Computed values

When YTiAl4 (F-43m, #216) is calculated with r2SCAN meta-GGA, the formation energy is -0.4 eV/atom.